Within an optimally tuned hybrid (PBE-based), Ta$_2$HgBa$_3$O$_9$ [P$\bar{3}$m1, trigonal] is found to have an optimally tuned α$_{SR}$ of 22.2 % and a spread of the Wannier function used for tuning of 1.45 Å².